Computed values

With r²SCAN+rVV10, we obtain for Sc₄CS₃ (space group I4/mmm) a volume per atom of 16.5 Å^3/atom.
Calculations on CsK₂CdF₅ (space group Immm) with HSEsol yield a calculated direct band gap of 6.461 eV.
Calculations on Be_{Bi} (3-fold site) in laitakarite (Bi₄Se₃) (space group R3̄m) (substitution level 1/16) with LDA (remark: doubtful) yield a cell spin magnetic moment of 0.001 μB and a maximum atom-resolved spin moment of 0.000 μB.
With r2SCAN, we obtain for O_{F} (site 6 of 6) in a sheet of CuV₂F₁₂ (x_O = 2.08%) (remark: doubtful) a valence band maximum below the vacuum level of 8.15 eV.
Calculations on Pt_{Si} (next to 4 Si and 4 Zr) in ZrSi₂ (space group C2/c) (substitution level 1/20) with rMS-RPBEl yield a DOS near EF (about ±0.4 eV) of 0.265 states/eV per atom.
Calculations on Cd substituting for Zn in Sc2RuZn4 (space group P4/nmm) (1 in 16) with BEEF-vdW yield a DOS near EF (about ±0.4 eV) of 0.319 states/eV per atom.
With MACE-MPA-0 (machine-learned potential), we obtain for neutral V_{Ir} in WMoRu₄Ir₂ (space group Amm2) (vs. pure elements, 32 atoms/cell) a formation energy E_f of 3.33 eV.
With r²SCAN+D3(BJ)-ATM, we obtain for a neutral Te vacancy (next to 4 Zn) in MgZn2Te3 (space group I-4m2) (30-atom cell) a calculated widest band gap in the vicinity of the Fermi level of 2.107 eV and a calculated electronic gap between occupied and empty levels of 2.107 eV.
Calculations on Sc_{Ti} in MAX-phase Ti₂GaC (substitution level 1/16) with SevenNet-0 (machine-learned potential) yield a substitution energy E_sub of 0.58 eV.
With HISS, we obtain for WFeCo₂ (space group P4/mmm) a DOS near EF (about ±0.4 eV) of 0.200 states/eV per atom.
With BEEF-vdW, we obtain for HfSSe (space group Cm) (remark: doubtful: it includes the strain energy of another functional's geometry) a ΔHf of -1.48 eV atom⁻¹.
With r2SCAN, we obtain for neutral V_{Zn} (next to 1 Ca, 4 Ir and 5 Zn) in CaIr₄Zn₈ (space group I4/mmm) (26 atoms per supercell) a DOS near EF (about ±0.4 eV) of 0.384 states/eV per atom.
With r2SCAN, we obtain for a neutral Ag interstitial in Mg5RhAg (space group P4/mmm) (28-atom cell) a DOS near EF (about ±0.4 eV) of 0.384 states/eV per atom.
Calculations on BaPdCuGa₂(110) (space group P4/nmm) (t_film = 6.5 Å) with LDA (remark: doubtful: it includes the strain energy of another functional's geometry) yield a surface energy of 1.03 J m-2.
With r2SCAN, we obtain for La₇Bi₃N₂(100) (space group Cmmm) (t_film = 7.7 Å) a surface energy of 0.70 J m-2.
Calculations on β-quartz SiO₂ with HSE06 yield a unit-cell parameter a of 5.064 Å, a length of lattice vector c of 5.545 Å, a crystallographic density Dx of 2.431 g/cc, a mean nearest-neighbour (NN) spacing of 1.608 Å and a Si–neighbour distance averaged over the 4 closest atoms of 1.608 Å. Experimentally, SiO2 (P6222) has a = 5.01, c = 5.47 Å (high quartz (hexagonal), high-temperature form) and a density of 2533 kg/m³, or 2.533 g/cm³ (β-quartz, high-temperature phase).